At the ωB97M-V//ωB97X-D3(BJ) level, NH2⁻ formation from gaseous InH(NH2) by electron-induced ion-pair dissociation, leaving InH⁺ (remark: not checked against measurements) shows a 0 K thermochemical threshold energy of 9.01 eV.
At the HSE level, an O vacancy near an interface of the Hf0.5Zr0.5O2/SiO2/Si(001) stack (2.2 Å deep in a-SiO2 from interface 1 with the top (001) surface of Si, 2-fold Si-coordinated site) (remark: one site in one model; shallow levels aren't counted) shows an equilibrium charge state for any Fermi level position in the Si gap of 0.00 e.
According to r²SCAN, the N_O defect in a-In-Ga-Zn-O with a cation ratio of In:Ga:Zn = 1:1:2 (O site with d(O–Ga) = 1.83 Å and d(O–Zn) = 1.95, 1.97, 2.05 Å in the defect-free cell, εF at CBM, μ = ½E(N2) and ½E(O2)) (remark: a learned potential made the glass; not checked against measurements, and a related check on crystals missed; one site in one model; the holes would rather be in the valence band) has an E^f (q = +1) of 6.28 eV.
According to harmonic transition-state theory on rev-vdW-DF2, the surface reaction CH3C(O)CHC(CH2)O* → CH2C(O)CHC(CH2)O* + H* on the Si-terminated PtSi(011) surface (axes b < a < c) (remark: this method missed its lab check on barriers; the barrier may be too low, as DFT didn't follow the whole path) has a lg(k_fwd/s⁻¹) at 200 °C of 6.3, a lg(k_fwd/s⁻¹) at 300 °C of 7.3, a lg(k_fwd/s⁻¹) at 400 °C of 8.1 and a lg(k_rev/s⁻¹) at 300 °C, site-normalised, unit coverages of 4.7.